## amorphous gallium-zinc oxide (1:1 Ga:Zn), Zn atom (neighbours O at 1.94, 1.95, 2.05, 2.28 and 2.28 Å; nearest metal Zn at 2.76 Å; 4.37 Å from the defect) at an O vacancy (charge +1; the missing O was bonded to 2 Ga and 1 Zn; nearest metals Ga at 1.6 Å, Zn at 2.6 Å, Ga at 2.7 Å, Ga at 3.1 Å and Zn at 3.2 Å)
HSE06 on r2SCAN geometries results
remark: not checked against measurements; a learned potential made the glass; the isotropic part lacks core polarization; this form is never the stable one in HSE06
isotropic HFCC of ⁶⁷Zn: 12.7 MHz
zinc-67 principal hyperfine parameter A of smallest magnitude: 11.9 MHz
⁶⁷Zn hyperfine coupling A<sub>yy</sub> (intermediate-magnitude principal value): 12.2 MHz
largest-magnitude ⁶⁷Zn A-tensor principal component: 13.9 MHz

## the gas-phase dissociation Ta(CF3)F4 → TaF4 + CF3
PBE0-D3(BJ)//ωB97X-D3(BJ) results
remark: not checked against measurements
dissociation energy at 0 K: 2.55 eV